{"formula": "amorphous InGaZnO4 with a low mass density of 5.53 g cm⁻³", "case": "Zn atom (neighbours O at 1.93, 1.99 and 2.04 Å; H at 1.76 Å; nearest metal Zn at 3.02 Å; 1.76 Å from the defect) at an O vacancy holding two H (charge +2; as one H on metal and a hydroxyl; the missing O was bonded to 1 In, 1 Ga and 1 Zn; nearest metals Zn at 1.9 Å, In at 2.1 Å, Ga at 2.7 Å, Zn at 3.4 Å and Zn at 3.4 Å)", "xc": "DFT (r2SCAN)", "remark": "not checked against measurements; a learned potential made the glass; without the cell's charged background, about 0.2 eV higher per unit of positive charge; with the core hole its sign may differ", "initial-state Zn 1s binding-energy shift (relative to its element's mean in the defect-free film) [eV]": 0.95, "initial-state Zn 1s binding-energy shift (relative to the same atom without the defect) [eV]": 0.67}